At the RPBE level, a 3-atom Pt cluster on Rh(111) (unreacted with the surface) (remark: the same calculation in r2SCAN+rVV10 missed its lab check) shows an E(heaped or upright) − E(flat-lying) of 1.28 eV.

According to PBEsol, Mg_5 on single-layer MoTe$_{2}$ (no reaction with the surface) (remark: the same calculation in r2SCAN+rVV10 missed its lab check) has an E(heaped or upright) − E(flat-lying) of 0.41 eV.

According to r2SCAN+rVV10, a cluster of 6 Zn atoms on the bare InP(110) surface (no reaction with the surface) (remark: this method missed its lab check; the flat form isn't level) has an E(heaped or upright) − E(flat-lying) of 0.04 eV.

According to r2SCAN+rVV10, a 3-atom Pt cluster on θ-TaN(0001) terminated by one monolayer of NH in the next N positions (no reaction with the surface) (remark: this method missed its lab check; rests on an intact structure that is metastable against reacting with the surface; the program warned about an electronic state; the slab's magnetism may be an artefact; an idealized termination) has an E(heaped or upright) − E(flat-lying) of -1.34 eV.

According to r2SCAN+rVV10, Sn_6 on single-layer WS$_{2}$ (no reaction with the surface) (remark: this method missed its lab check; the flat form isn't level) has an E(heaped or upright) − E(flat-lying) of -1.09 eV.

According to HSE06+D3(BJ)//r2SCAN+rVV10, a cluster of 4 Zn atoms on a 4H-SiC(0001) surface whose top-layer Si atoms are each terminated by a single H (no reaction with the surface) (remark: the same calculation in r2SCAN+rVV10 missed its lab check; a larger cell may hold a lower, longer shape) has an E(heaped or upright) − E(flat-lying) of -0.17 eV.

At the rev-vdW-DF2 level, a supported cluster of 3 manganese atoms on bare β-Si$_{3}$N$_{4}$(0001) (no reaction with the surface) (remark: the same calculation in r2SCAN+rVV10 missed its lab check; an atom lies within the surface; the surface is metastable, as it has a lower form) shows an E(heaped or upright) − E(flat-lying) of 1.26 eV.

According to PBEsol, 4-atom Mn nucleus on a substrate-free MoS$_{2}$ monolayer with one S vacancy for every 16 top S sites (no reaction with the surface) (remark: the same calculation in r2SCAN+rVV10 missed its lab check; its magnetic state differs between methods; the flat form isn't level) has an E(heaped or upright) − E(flat-lying) of -0.53 eV.